Calculated properties

Formula; Space group; Case; Functional; Cleavage energy [J m⁻²]
ZrSnSe4 (zirconium tin selenide); C2/m; 2D sheet, 1L nanosheet; PBE+D3(BJ); 0.39
BiSbSe2Te; R3m; sheet, 2 layers; revPBE+D3(BJ); 0.66